MnB4 (Immm), spins up-up-down
functional: BEEF-vdW
computed band-gap energy: 0.00 eV

Cd4S2SeTe (P3m1)
functional: LDA
computed band-gap energy: 0.00 eV